MoO3 (space group No. 4) / r2SCAN meta-GGA / bulk modulus 33 GPa
CuCsGeSe3 (space group No. 17) / HSE06 hybrid DFT / magnetic moment 0.0 μB/atom
CeBa6O8 (space group No. 225) / a learned potential, at 300 K with vibrations, on a structure that the potential relaxed and DFT didn't / volume at 300 K with vibrations by a learned potential 21.53 Å³ per atom
Ho8Bi3O8Te (space group C2/m) / r2SCAN meta-GGA / least plasma energy over polarisations 0.24 eV / ratio of the second-greatest to the greatest of the three principal plasma energies 0.49 / share of sunlight that a flat surface absorbs 57 % / transmittance of daylight through a film 10 nm thick 82 % / plasmonic quality −ε1/ε2 at 633 nm 0.00 / reflectance at 633 nm 32 %
Y2Zr2O7 (space group Fd-3m) / r2SCAN meta-GGA / electronic permittivity by r2SCAN 4.37
SrP3 (space group No. 12) / r2SCAN meta-GGA / magnetic moment 0.0 μB/atom
ScNaSe (space group No. 129) / r2SCAN+rVV10, from the Fermi surface / mean plasma frequency 1.88 eV
VNbO4 (space group No. 12) / r2SCAN+U / volume 13 Å³/atom
Hg2MgCs2Te4 (space group No. 23) / HSE06 hybrid DFT / calculated band gap 2.0 eV
Bi3Sb (space group No. 160) / r2SCAN, with independent particles / film's extinction coefficient k at 193 nm 1.41 / film's refractive index n at 193 nm 0.98
AgPdMgLiSb2 (space group No. 25) / r2SCAN+rVV10 / contrast of the reflectance between polarisations at 633 nm 4 points / redness a* less yellowness b* 39
Cu(CO)(PF6) (space group P213) / r2SCAN+U+rVV10 / formation energy -2.1 eV/atom
Ca3Hg3Sb4 (space group I-43d), temperature: 300, bands: hse06, doping: 19 / Boltzmann transport with scattering in proportion to the density of states (r2SCAN's bands fitted to HSE06's, with spin-orbit coupling) / Seebeck coefficient with 10¹⁹ electrons per cm³ at 300 K, with scattering in proportion to the density of states -166 μV/K / Seebeck coefficient with 10¹⁹ holes per cm³ at 300 K, with scattering in proportion to the density of states 265 μV/K
TiMnS2 (space group No. 187) / r2SCAN meta-GGA / volume 16 Å³/atom
Rh2GaFe2LiO8 (space group No. 19), (101) facet / r2SCAN+U / surface energy 1.7 J/m2
Mo3Ti4Hf (space group No. 166) / r2SCAN meta-GGA (remark: the magnetic order is undecided) / magnetic moment 0.0 μB/atom